formula & symmetry & system & functional & result \\
\hline
In2GaP2As & Imm2 & (010) slab, 6.1 Å film & DFT (PBEsol) & γ_surf 0.77 J m⁻² \\
CdZn4SSe4 & Cm & neutral Se interstitial, 30-atom cell & DFT (r2SCAN) & calculated widest band gap in the vicinity of the Fermi level 1.578 eV; calculated ε(lowest unoccupied) − ε(highest occupied) 1.578 eV \\
CdHg2Te3 & Imm2 & - & DFT (PBEsol) & a-axis length 4.611 angstrom; cell parameter along the b axis 13.81 angstrom; c-axis length 6.498 angstrom; density ρ 7.195 g/cm³; average nearest-neighbor distance ⟨dNN⟩ 2.816 angstrom; min. internuclear distance 2.813 angstrom \\
Cu2ZrPd & P4/mmm & - & DFT (PBEsol) & electronic DOS in a window of about ±0.4 eV centered on the Fermi energy 0.783 states/eV per atom \\
CaMgF4 & Cmmm & - & PBE+D3 & formation energy per atom -3.66 eV per atom \\
Li5Bi & R32 & (10-10) slab, 9.1 Å film & DFT (PBEsol) & E_vac − EF 2.46 eV \\
MgCdZnO3 & P-3m1 & - & PW91 & calculated widest band gap in the vicinity of the Fermi level 0.630 eV; calculated ε(lowest unoccupied) − ε(highest occupied) 0.630 eV \\
Re2AlB2 & Cmmm & (110) surface, 8.8 Å film & DFT (r2SCAN) & E_vac − EF 4.82 eV \\
In5GaTe6 & - & sheet & DFT (LDA) & E_vac − E_VBM 5.57 eV \\
ordered Ge0.5Sn0.5O2 & Cmmm & (010) slab, 9.8 Å film & HSE06@PBE & calculated bandgap energy 2.43 eV \\
Hf3C2N & C2/m & - & PET-MAD-S 1.6 (machine-learned potential) & formation energy per atom -1.46 eV per atom \\
germanium carbide & P-6m2 & atomically thin sheet, 1 layer & DFT (LDA) & EA 3.06 eV \\